With harmonic transition-state theory on rev-vdW-DF2, we obtain for CH3C(CH2)CH3* → CH3C(CH2)CH2* + H* on Hf/N-terminated HfN(100) (remark: this method missed its lab check on barriers) a lg(k_fwd/s⁻¹) at 200 °C of 4.7, a lg(k_fwd/s⁻¹) at 300 °C of 6.1, a lg(k_fwd/s⁻¹) at 400 °C of 7.0, a lg(k_rev/s⁻¹) at 300 °C, site-normalised, unit coverages of -0.5 and a log10 of the reactive uptake coefficient per gas-surface collision at T = 300 °C of -2.9.
Calculations on one impact of a neutral 25 eV Ar atom on fluorinated monoclinic HfO2(-111), with 18.3 F per nm², after adding 6.1 HF per nm² (incidence: normal, impact parameters: 1.12 Å (H, 2.2 Å deep) and 0.58 Å (O, 2.9 Å deep), slab temperature: 0 K, depth origin: topmost host atom, positive downward) with r2SCAN molecular dynamics (remark: one trajectory, not a mean) yield an instantaneous depth of the bombarding particle 36.7 fs into the trajectory of 0.40 Å, an instantaneous depth of the bombarding particle 42.7 fs into the trajectory of 1.02 Å, an instantaneous depth of the bombarding particle 48.3 fs into the trajectory of 1.52 Å, an instantaneous depth of the bombarding particle 81.4 fs into the trajectory of 2.49 Å, an instantaneous depth of the bombarding particle 158.7 fs into the trajectory of 2.20 Å and an instantaneous depth of the bombarding particle 224.4 fs into the trajectory of 0.80 Å.
With transition-state theory on RPBE with r2SCAN+rVV10's prefactor, we obtain for a single Ir adatom at a B-type step on Ir(111) with 50% Ge in the edge row, at every other site (remark: the same calculation in r2SCAN+rVV10 missed its lab check on barriers; the adatom is metastable, as it's lower once it enters or rearranges the surface; the added element's arrangement is assumed) a hop-over (roll-over) step-descent rate per path at 25 °C of 110 s⁻¹.
Calculations on tetragonal MoSi2(110) ∥ TiN(001) coincidence interface with Al on an Mo site (A = 1.06 nm² per solute, coincidence lattice of 6:12 surface meshes, azimuthal rotation 1.7°, TiN strained by 2.7% and -3.8%) with r²SCAN (remark: not checked against measurements; an idealized interface, with no sites tried inside the TiN; a lower, rearranged form isn't counted) yield a solute segregation energy to the energetically preferred site from a substitutional site in bulk MoSi2 (negative if bound) of -2.22 eV.